Crystal; Space group; Case; Method; Remark; log10 of the vacancy-to-host-atom ratio at which half of the oxygen is trapped at 100 °C; log10 of the vacancy-to-host-atom ratio at which half of the oxygen is trapped at 400 °C; log10 of the vacancy-to-host-atom ratio at which half of the oxygen is trapped at 800 °C
TiC; Fm-3m; O trapped at a vacancy of C; RPBE on rescaled r2SCAN geometries; not checked against measurements; -47.5; -26.1; -16.2
AlTi2N; #194; O at a vacancy trap on the N sublattice; PBEsol on rescaled r2SCAN geometries; not checked against measurements; -35.0; -19.7; -12.5
nickel monosilicide (NiSi); #62; O at a vacancy trap on the Si sublattice; PBEsol on rescaled r2SCAN geometries; not checked against measurements; -15.4; -8.7; -5.5